Calculated properties

DFT (PBEsol) predicts that ordered Sn0.25Si0.75 (Pm) (remark: doubtful: the gap is so narrow that the bands may be crossed or inverted) has a calculated bandgap of 0.06 eV.

DFT (PBEsol) gives sodium nickelate (NaNiO2) (P2_1/c) a shortest Na–X distance (X in the first shell) of 2.275 Å and a d_max from Na to its first coordination shell of 2.437 Å.